Computed values

LiFeAl₂O₆ (C2/m), Co atom occupying a Fe lattice site (CoFe), 1/5 substitution by PBEsol+SOC (remark: not the ground state) -> total magnetization of the cell 13.99 μ_B, largest local spin magnetic moment μ_spin 2.350 μ_B, maximum magnitude of the site-projected orbital moment 0.087 μ_B
TiPt₂CuAl₂ (P2/m), Fe atom occupying a Pt lattice site (FePt) (12-fold site), 1/12 substitution by SOGGA (remark: doubtful) -> total magnetization of the cell 2.412 μ_B
Ga₄Al₄P₇As (P1), neutral H interstitial defect (Hᵢ), cell size N_atoms = 32 by PBEsol+D3 (remark: doubtful) -> total magnetization of the cell 0.000 μ_B, largest local spin magnetic moment μ_spin 0.000 μ_B
Au₉CuIn₂ (P4/mmm), Co atom occupying an Au lattice site (CoAu) (site 4 of 4), 1/18 substitution by r²SCAN (remark: doubtful) -> total magnetization of the cell 1.827 μ_B
S₄O₁₅I₂ (P1), Se atom occupying an I lattice site (SeI) (site 1 of 2), doped with 25% selenium by r²SCAN+D3(BJ) -> total magnetization of the cell 1 μ_B
MoTe2 (P-6m2), Sc substituting for Mo (site 2 of 3), 1 in 12 by r²SCAN+rVV10 (remark: doubtful: the moment doesn't fit the electron count, so bands are partly filled on this k-mesh) -> total magnetization of the cell 1.876 μ_B, largest local spin magnetic moment μ_spin 0.681 μ_B
rock-salt KBr (Fm-3m), neutral K vacancy, 54-atom cell by r²SCAN -> total magnetization of the cell 0.986 μ_B, largest local spin magnetic moment μ_spin 0.094 μ_B
Ga₄Al₃P₄As₃ (R3m), Pb atom occupying an Al lattice site (PbAl) (site 3 of 3), 1/9 substitution by r²SCAN+rVV10 (remark: doubtful: the k-mesh, or the interpolation on it, may be too coarse) -> total magnetization of the cell 0.250 μ_B, largest local spin magnetic moment μ_spin 0.031 μ_B